| crystal | symmetry | theory | result |
|---|---|---|---|
| Ba4Rh3ZrO12 | R-3m | r2SCAN | nearest neighbours (Rh–O) 1.98 Å; nearest neighbours (Zr–O) 2.08 Å; nearest neighbours (Ba–O) 2.83 Å |
| YMg4Cu | Cmmm | r2SCAN | nearest neighbours (Mg–Cu) 2.66 Å; nearest neighbours (Y–Cu) 2.93 Å; nearest neighbours (Mg–Mg) 3.05 Å |
| AuNb2Te4 | P3m1 | r2SCAN+rVV10 | nearest neighbours (Au–Te) 2.59 Å; nearest neighbours (Nb–Te) 2.78 Å |
| Zr4CoCu | P4/mmm | r2SCAN | nearest neighbours (Zr–Co) 2.80 Å; nearest neighbours (Zr–Cu) 2.86 Å |
| Sc6Pd2S | P21/c | r2SCAN | nearest neighbours (Sc–S) 2.50 Å; nearest neighbours (Sc–Pd) 2.67 Å |
| BaCaSi4 | Pbam | r2SCAN | nearest neighbours (Si–Si) 2.34 Å; nearest neighbours (Ca–Si) 3.02 Å; nearest neighbours (Ba–Si) 3.46 Å |
| Nb3CAs | Cmcm | r2SCAN | nearest neighbours (Nb–C) 2.13 Å; nearest neighbours (Nb–As) 2.63 Å |
| NiMnFeSe3 | P21/m | r2SCAN+rVV10 | nearest neighbours (Ni–Se) 2.36 Å; nearest neighbours (Fe–Se) 2.40 Å; nearest neighbours (Mn–Se) 2.50 Å |
| CoNi6Sb | P4/mmm | r2SCAN | nearest neighbours (Co–Ni) 2.47 Å; nearest neighbours (Ni–Ni) 2.47 Å; nearest neighbours (Ni–Sb) 2.55 Å |
| Ca3Ni4B4N3 | I4/mmm | r2SCAN | nearest neighbours (B–N) 1.38 Å; nearest neighbours (Ni–B) 2.08 Å; nearest neighbours (Ca–N) 2.45 Å |
| C10H6Te2 | P-1 | r2SCAN+rVV10 | nearest neighbours (C–H) 1.08 Å; nearest neighbours (C–C) 1.35 Å; nearest neighbours (C–Te) 2.08 Å |
| C18H16N2S4 | P21/c | r2SCAN+rVV10 | nearest neighbours (C–H) 1.08 Å; nearest neighbours (C–N) 1.30 Å; nearest neighbours (C–C) 1.39 Å; nearest neighbours (C–S) 1.73 Å |